Calculated properties

formula & case & functional & remark & lower end of the Ge–Ge bond-length range [angstrom] & max. Ge-Ge bond distance [angstrom] & surface–adsorbate Ge–O bond length [angstrom] \\
\hline
clean (100) surface of germanium with p(2×2) ordering of buckled dimers & surface Ge atom (bonded to 3 Ge, and to O of the adsorbate; 0.5 Å below the adsorbate-free surface's top heavy atom) beside the adsorbed product of the step MoO2Cl2 → MoO2Cl* + Cl*, coverage 0.78 × 10¹⁴ cm⁻² & r2SCAN+rVV10 & the product may have lower forms & 2.49 & 2.58 & 1.89 \\